DFT results

chalcopyrite AgAlS2 (I-42d, #122) by PBEsol => bulk modulus K 75 GPa
LiTaO2 (R3m) by SevenNet-l3i5 (machine-learned potential) => bulk modulus K 185 GPa
InB6As3Sb4 (R3m, #160) by MACE-MPA-0 (machine-learned potential) => bulk modulus K 66 GPa
Pd2NiIn (P4/mmm, #123) by WC => bulk modulus K 172 GPa
Pb3CdS4 (Pmm2, #25) by PET-OMat-S (machine-learned potential) => bulk modulus K 35 GPa
Pb3SnCd2Te6 (P-3m1, #164), ordered, space group P-3m1, 17% unlike pairs by MACE-MPA-0 (machine-learned potential) => bulk modulus K 41 GPa
TaPt2 (Fd-3m, #227), constrained to the TaCo2 lattice by MACE-MPA-0 (machine-learned potential) => bulk modulus K 831 GPa
Ag2AuIn (P4/mmm), on the lattice of Ni2AuIn by r2SCAN => bulk modulus K 344 GPa
Ac2SeTeCl2 (P-3m1, #164) by PBEsol => bulk modulus K 55 GPa
Cr6O (P-31m, #162) by PET-OMat-S (machine-learned potential) => bulk modulus K 49 GPa
NaCd2InSe4 (I-42m, #121) by PET-OMAD-S+D3(BJ) (machine-learned potential) => bulk modulus K 45 GPa
InGa3P2Sb2 (Cc, #9) by PET-OMat-S (machine-learned potential) => bulk modulus K 52 GPa
CrNi6Pb (P4/mmm) by MACE-MPA-0 (machine-learned potential) => bulk modulus K 162 GPa
Al3AsS3 (Cm, #8) by MACE-MPA-0 (machine-learned potential) => bulk modulus K 44 GPa
GaP (Pa-3), on the lattice of GaAs by PET-OMAD-S (machine-learned potential) => bulk modulus K 41 GPa [measured: unstrained GaP (zincblende, F-43m): bulk modulus = 88.7 GPa]
BeTiIrAl (F-43m, #216) by HSE06 => bulk modulus K 197 GPa
vacancy-ordered double perovskite Cs2TeCl6 by r2SCAN => bulk modulus K 12 GPa
Ru5InAl4 (P4/mmm) by r2SCAN => bulk modulus K 211 GPa
Ba2Pd2Ag (C2/c, #15) by PBEsol => bulk modulus K 51 GPa
Pb3CdBi (P2_1/m, #11), constrained to the In3CdBi lattice by SevenNet-l3i5 (machine-learned potential) (remark: doubtful: it relaxed to a cell whose proportions differ from the given one's by over 8%) => bulk modulus K 52 GPa
Pt6Cu2Zn (Fmmm, #69), constrained to the Au6Cu2Zn lattice by PBEsol => bulk modulus K 138 GPa
Fe2Rh5Si (Pbam, #55) by PBEsol => bulk modulus K 247 GPa
Ag2InGaS4 (I-42m, #121) by MACE-MPA-0 (machine-learned potential) => bulk modulus K 55 GPa
Fe3Pt (P2/m) by PET-OMat-S (machine-learned potential) => bulk modulus K 168 GPa